Calculated properties

| Compound | Case | Functional | Remark | Result |
|---|---|---|---|---|
| fluorinated monoclinic HfO2(001), with 7.6 bridging F per nm² | Si atom (bonded to N and 3 C; one of 2 alike) of intact adsorbed SiMe3(NHSiMe3), coverage 0.95 per nm² | HSE06 ΔSCF on r2SCAN+rVV10 geometries | not checked against measurements; one of several forms of this termination; the surface is metastable, as it has a lower form | core-level Si 2p3/2 binding-energy shift (relative to Si bonded to N and 3 C in gaseous SiMe3(NHSiMe3)) 0.11 eV |
| 4H-SiC | pair made of antisite C on the Si sublattice and Si-site Al, 4H polytype, charge 0, spin 1/2, on the quasi-cubic site of Si and the quasi-cubic site of Si, about C1 symmetry, nucleus: C with 4 Si at 1.88 to 1.90 Å, 2.99 Å from the atom with the most spin | PBEsol on HSE06 geometries | - | isotropic ¹³C hyperfine coupling a 5.47 MHz; axial ¹³C hyperfine coupling b (A∥ = a + 2b) 7.08 MHz; net spin on the atom (in its Voronoi cell) 0.064 electrons |
| (101) surface of α-cristobalite SiO2 with 4.9 Q³ silanols/nm² | band of the Se-H stretch of SeH bonded to Hf (one mode per cell) at the reacting site after the step O-HfCl3* + H2Se → O-HfCl2(SeH)* + HCl (earlier: HfCl4 binds at O-H and loses Cl as HCl), cell area 1.6 nm² | r2SCAN+rVV10 | such values missed their lab check in r2SCAN+rVV10; the product may have lower forms | harmonic wavenumber 2416 cm-1; anharmonic wavenumber (Morse estimate) 2325 cm-1; harmonic wavenumber with D in place of H 1719 cm-1 |
| gaseous Rh(OAc)3 | name: tris(acetato)rhodium | G0W0@ωB97X-D3(BJ)//ωB97X-D3(BJ) | not checked against measurements | binding energy of occupied level 7 (counted from the highest, with levels of like energy grouped) 12.8 eV; binding energy of occupied level 8 (counted from the highest, with levels of like energy grouped) 13.8 eV; binding energy of occupied level 9 (counted from the highest, with levels of like energy grouped) 14.3 eV; binding energy of occupied level 10 (counted from the highest, with levels of like energy grouped) 14.7 eV; binding energy of occupied level 11 (counted from the highest, with levels of like energy grouped) 16.0 eV; binding energy of occupied level 12 (counted from the highest, with levels of like energy grouped) 16.2 eV |
| gas-phase dissociative ionization e⁻ + SiF2(OSiMe3) → SiF(OSiMe3) + F⁺ + 2 e⁻ | - | CCSD(T)//ωB97X-D3(BJ) | not checked against measurements | thermochemical threshold energy at 0 K 21.90 eV |
| clean Cu(110) single-crystal surface | ordered monolayer of the phosphonic acid C10H6F17O3P (R-PO(OH)2 → RPO3H* + ½ H2, R = 1H,1H,2H,2H-perfluorodecyl), Γ = 3.72 molecules nm⁻², 2/cell | BEEF-vdW on rev-vdW-DF2 geometries | not checked against measurements; a thicker slab binds a little more weakly | reaction energy per molecule (from the uncoated surface and the gas, negative if favourable) -2.41 eV |
| amorphous In-Zn mixed oxide with a molar In-to-Zn ratio of 1:1 | In atom (bonded to 6 O at 2.08 to 2.47 Å), sample 5, generated by quenching, no defect introduced | r2SCAN with semicore states | such values missed their lab check, which had only other elements; a learned potential made the glass | quadrupole coupling C_Q of ¹¹⁵In 243 MHz |
| H-terminated Si0.5Ge0.5(100)-(2×1), one H per dimer atom, with added O at 6.5 nm⁻² | recoil ejection of SiO from the surface, kick along the outward normal to the group SiO as a whole with ligands that it shared with its neighbours, which has 2 Si-Si, 1 Si-Ge and 1 O-Si bonds to the surface and whose Si lies 3.56 Å below the highest atom, 1.22 nm² cell at 0 K | RPBE on r2SCAN geometries | not checked against measurements | frozen-atom removal energy (to take neutral SiO far away with every atom frozen) 6.42 eV |
| V_O near the interfaces of a HfO2/SiO2 bilayer on Si(001) | 3.6 Å into the amorphous HfO2 from interface 3, the second interface of SiO2 with HfO2, at a site bonded to 3 Hf, Fermi level at the VBM of Si, against O2 molecules | HISS | one site in one model; not checked against measurements | formation energy (charge +1) 6.00 eV; formation energy (charge 0) 6.69 eV |
| amorphous In-Zn mixed oxide with a molar In-to-Zn ratio of 1:3 | O atom (bonded to 2 In and 2 Zn; 2.56 Å from the defect) at two interstitial H from a split H2 (charge 0; as one H on metal and a hydroxyl; the metals nearest to either H are Zn at 1.6 Å, Zn at 1.7 Å, Zn at 2.5 Å, Zn at 2.5 Å and In at 2.7 Å) | LAK on r2SCAN geometries | such values missed their lab check; a learned potential made the glass; includes a lasting rearrangement of the glass | quadrupole coupling C_Q of ¹⁷O 5.37 MHz |
| antiferroelectric PbZrO3 | interstitial Cu atom | HSE06 | - | distance from the Cu atom to its nearest neighbour, O (charge +3) 1.82 Å; distance from the Cu atom to its nearest neighbour, O (charge +2) 1.95 Å; distance from the Cu atom to its nearest neighbour, O (charge +1) 1.93 Å; distance from the Cu atom to its nearest neighbour, O (charge -1) 2.06 Å |
| bare (-111) surface of monoclinic ZrO2 | C atom (bonded to 3 H and In, and to Zr of the surface) of intact adsorbed InMe3, surface coverage 0.75 nm⁻² | PBEsol ΔSCF on r2SCAN+rVV10 geometries | its lab check passed, but had no case like this | core-level C 1s binding energy (from the vacuum level of the adsorbate-free surface, calibrated to one measured line) 288.49 eV |